Simulation summary

* tetragonal Al2 Ni1 Rh1 (P4/mmm, No. 123), (110) surface, film thickness 4.1 Å: r2SCAN meta-GGA calculated bandgap 0.00 eV
* rock salt BaSe (Fm$\bar{3}$m, No. 225): PBE+D3 calculated bandgap 1.99 eV; vs experiment: band gap = 3.7 eV